DFT results

compound; case; method; remark; result
the reaction Ir(CH2CHCH2)3* → Ir(CH2CHCH2)2(CH2CHCH)* + H* on Ir(111) precovered with 5.0 O per nm²; 1.61 nm² cell; harmonic transition-state theory on rev-vdW-DF2; "this method missed its lab check on clean surfaces' barriers; the barrier may be far too high, as the top wasn't joined to the reactant; the barrier may be too low, as DFT didn't follow the whole path; any barrier to entering the layer is left out; no saddle, as the path falls straight to the products; may be too fast, as any rise to the separated fragments isn't counted"; log10(reaction probability per collision from the gas) at 300 °C, site blocking by the layer ignored 0.0
the reaction Ru(C2H5)Cp(CO)2* → Ru(CH3CH)Cp(CO)2* + H* on Ru(10-15) precovered with 4.1 C2H5 per nm²; 1.69 nm² cell; harmonic transition-state theory on rev-vdW-DF2; "this method missed its lab check on clean surfaces' barriers; any barrier to entering the layer is left out; may be too fast, as any rise to the separated fragments isn't counted"; log10(reaction probability per collision from the gas) at 300 °C, site blocking by the layer ignored 0.0
surface reaction Al(CH₃)₃(a) → Al(CH₃)₂(a) + CH₃(a) on Al-terminated RuAl(100) with F preadsorbed at 13.0 atoms nm⁻²; cell cross-section 1.07 nm^2; harmonic transition-state theory on rev-vdW-DF2; "this method missed its lab check on clean surfaces' barriers; the surface itself rearranges; the layer rearranges into a higher form than its reference, and a lower one may exist; any barrier to entering the layer is left out; an earlier saddle may be higher"; log10(reaction probability per collision from the gas) at 300 °C, site blocking by the layer ignored 0.0
bond scission CH₃CH(CH₃)OH(a) → CH₃CH(CH₃)O(a) + H(a) on Mo(110) with an ethylbenzene adlayer of 1.7 molecules/nm²; 1.75 nm² cell, PhEt: ethylbenzene; harmonic transition-state theory on optB88-vdW//rev-vdW-DF2; "the same calculation in rev-vdW-DF2 missed its lab check on clean surfaces' barriers; the search may have missed a lower arrangement of the layer; any barrier to entering the layer is left out; may be too fast, as any rise to the separated fragments isn't counted"; log10(reaction probability per collision from the gas) at 300 °C, site blocking by the layer ignored 0.0
Cl loss from TaCl₅* to give TaCl₄* and Cl* on the Al-terminated (110) facet of Al₃Ta already carrying 17.9 Ta adatoms per nm²; cell cross-section 1.4 nm^2; harmonic transition-state theory on optB88-vdW//rev-vdW-DF2; "the same calculation in rev-vdW-DF2 missed its lab check on clean surfaces' barriers; may be too fast, as any rise to the separated fragments isn't counted; further bonds break past the saddle"; log10 of the probability of reaction per surface impingement from the gas at 300 °C 0.0
reaction Ti(N(CH3)2)3(Cp)* → Ti(cyclo[CCHCHCHCH])(N(CH3)2)3* + H* on Si-terminated C54-TiSi2(111) precovered with 8.8 Cl per nm²; cell cross-section 1.82 nm^2; harmonic transition-state theory on rev-vdW-DF2; "this method missed its lab check on clean surfaces' barriers; the surface itself rearranges; counts from the reactant's rearranged layer; the top may be too high, as its layer is in a higher form than the reactant's; may include a further rebuilding of the surface; may be too fast, as any rise to the separated fragments isn't counted"; log10(reaction probability per collision from the gas) at 300 °C, site blocking by the layer ignored -22.6
scission of Mo(C₆H₆)₂* into Mo(C₆H₆)* and C₆H₆* on Si-terminated MoSi₂ (112) in its tetragonal form, precovered with 19.4 Mo atoms per nm²; cell cross-section 1.65 nm^2; harmonic transition-state theory on RPBE//rev-vdW-DF2; "the barrier may be far too high, as the path may not begin at the reactant's lowest pose; the surface itself rearranges; only an estimate, as no saddle converged; may be too fast, as any rise to the separated fragments isn't counted"; log10 of the probability of reaction per surface impingement from the gas at 300 °C 0.0
SiCl₄* → SiCl₃* + Cl* on Co/Si-terminated CoSi(100) with 1.9 Cp/nm² preadsorbed; cell cross-section 1.56 nm^2; harmonic transition-state theory on r2SCAN+rVV10//rev-vdW-DF2; "the same calculation in rev-vdW-DF2 missed its lab check on clean surfaces' barriers; any barrier to entering the layer is left out; DFT didn't follow the whole path; the slab's lower magnetic state isn't used; may be too fast, as any rise to the separated fragments isn't counted"; log10(reaction probability per collision from the gas) at 300 °C, site blocking by the layer ignored -0.7
surface step Si₃H₈* → SiH₃SiH₂* + SiH₃* on Si-terminated tetragonal WSi₂(112) with a preadsorbed CO coverage of 9.6 nm⁻²; cell cross-section 1.24 nm^2; harmonic transition-state theory on rev-vdW-DF2; "this method missed its lab check on clean surfaces' barriers; the layer has a lower arrangement that the search missed; the surface itself rearranges; counts from the reactant's rearranged layer; the search may have missed a lower arrangement of the layer; may include a further rebuilding of the surface; the layer is metastable; a lower path may have been missed; no saddle, and the path may rise further"; log10(reaction probability per collision from the gas) at 300 °C, site blocking by the layer ignored -24.0
reaction Al(CH3)2Cl* → Al(CH3)Cl* + CH3* on Al-terminated γ-TiAl(110) precovered with 7.3 Br per nm²; cell cross-section 1.37 nm^2; harmonic transition-state theory on RPBE//rev-vdW-DF2; "the layer has a lower arrangement that the search missed; the barrier may be too high, as the path starts above the reactants' lowest state; the surface itself rearranges; may include a further rebuilding of the surface; any barrier to entering the layer is left out; may be too fast, as any rise to the separated fragments isn't counted"; log10(reaction probability per collision from the gas) at 300 °C, site blocking by the layer ignored -17.0
reaction ScCp2Cl* → Sc(cyclo[CCHCHCHCH])CpCl* + H* on Al/Sc-terminated Al3Sc(111) precovered with 6.9 Cl per nm²; cell cross-section 2.03 nm^2; harmonic transition-state theory on rev-vdW-DF2; "this method missed its lab check on clean surfaces' barriers; any barrier to entering the layer is left out; may be too fast, as any rise to the separated fragments isn't counted"; log10(reaction probability per collision from the gas) at 300 °C, site blocking by the layer ignored -5.1
H loss from SiH₄* to give SiH₃* and H* on the Si-terminated (110) facet of Mo₃Si already carrying 17.7 F adatoms per nm²; cell cross-section 1.35 nm^2; harmonic transition-state theory on optB88-vdW//rev-vdW-DF2; "the same calculation in rev-vdW-DF2 missed its lab check on clean surfaces' barriers; the barrier may be too high, as the path starts above the reactants' lowest state; the surface itself rearranges; the layer rearranges into a higher form than its reference, and a lower one may exist"; log10(reaction probability per collision from the gas) at 300 °C, site blocking by the layer ignored -21.3
decomposition of HF* to F* and H* on the (10-12) surface of NbSi₂, Si-terminated and precovered with 16.3 F per nm²; cell cross-section 1.53 nm^2; harmonic transition-state theory on r2SCAN+rVV10//rev-vdW-DF2; "the same calculation in rev-vdW-DF2 missed its lab check on clean surfaces' barriers; the layer has a lower arrangement that the search missed; the barrier may be too high, as the path starts above the reactants' lowest state; the surface itself rearranges; the layer rearranges into a higher form than its reference, and a lower one may exist; may include a further rebuilding of the surface"; log10(reaction probability per collision from the gas) at 300 °C, site blocking by the layer ignored -10.4
reaction SiH₃Cl* → SiH₃* + Cl* on Ni-terminated δ-Ni₂Si(100) (axes b < a < c) precovered with 2.9 PF₃ per nm²; cell cross-section 1.05 nm^2; harmonic transition-state theory on RPBE//rev-vdW-DF2; "the barrier may be too high, as the path starts above the reactants' lowest state; the layer rearranges into a higher form than its reference, and a lower one may exist"; log10(reaction probability per collision from the gas) at 300 °C, site blocking by the layer ignored -5.1
Cl loss from Al(CH₃)₂Cl* to give Al(CH₃)₂* and Cl* on the Al-terminated (110) facet of Al₃Ti already carrying 8.6 Br adatoms per nm²; cell cross-section 1.4 nm^2; harmonic transition-state theory on RPBE//rev-vdW-DF2; "the layer has a lower arrangement that the search missed; the surface itself rearranges; counts from the reactant's rearranged layer; the top may be too high, as its layer is in a higher form than the reactant's; may include a further rebuilding of the surface; may be too fast, as any rise to the separated fragments isn't counted"; log10(reaction probability per collision from the gas) at 300 °C, site blocking by the layer ignored -25.1
AlH(CH₃)₂* ⟶ AlH(CH₃)* + CH₃* on Al/Ir-terminated IrAl(110) with a PF₃ areal density of 2.9 per nm²; cell cross-section 1.02 nm^2; harmonic transition-state theory on optB88-vdW//rev-vdW-DF2; "the same calculation in rev-vdW-DF2 missed its lab check on clean surfaces' barriers; the layer rearranges into a higher form than its reference, and a lower one may exist"; log10(reaction probability per collision from the gas) at 300 °C, site blocking by the layer ignored 0.0